Computed values

wurtzite-type GaN, (0001) film at -1% biaxial strain
functional: DFT (LDA)
remark: not checked against measurements
longitudinal acoustic velocity along c (open circuit): 8.27 km/s

amorphous SiO2 surface with an OH density of 4.1 nm⁻², reaction O-H* + Ru(dmpd)2 → O-Ru(dmpd)* + Hdmpd (Ru(dmpd)2 = bis(2,4-dimethylpentadienyl)ruthenium) at a full inhibitor layer of bis(dimethylamino)dimethylsilane (bound by SiMe2(NMe2)2 + H* → SiC4H12N* + C2H7N; 2.1 per nm²), less one molecule per cell,, 1.45 nm² cell
functional: r2SCAN+rVV10
remark: not checked against measurements; one patch of a glass that a learned potential made; the reference layer relaxed to a lower form; the slab has a lower form
transition-state energy relative to the separated reactants: 0.51 eV
transition-state energy relative to the adsorbed state: 1.29 eV
ΔE_TS = E_TS(with inhibitor) − E_TS(without inhibitor), best site on each surface: 0.41 eV
reaction energy before product desorption, relative to the separated reactants: -0.44 eV
overall reaction energy, separated reactants to separated products: 1.10 eV